[r2SCAN+rVV10] orthorhombic Sr3Sn2O7(100) on top of tetragonal Ba2ZrO4(001): work per unit area to separate the interface into two free surfaces = 1.64 J m-2, minimum distance across the interface d_min = 2.50 Å, interface dipole Δ = 0.415 eV
[r2SCAN+rVV10 with HSE06 band edges] hexagonal BaAgSb(10-10) on cubic BaSnO3(100): valence band offset Ev(BaAgSb) − Ev(BaSnO3) = 3.28 eV, conduction band offset Ec(BaAgSb) − Ec(BaSnO3) = 1.05 eV
[r2SCAN] Sn on amorphous ZrO2 (remark: a learned potential made the glass; this method failed a lab check: effective work function on HfO₂): effective work function = 4.12 eV
[r2SCAN+rVV10 with HSE06 band edges] cubic ZnS(100) on orthorhombic Rh2O3(100): valence band offset Ev(ZnS) − Ev(Rh2O3) = -0.424 eV, conduction band offset Ec(ZnS) − Ec(Rh2O3) = 0.417 eV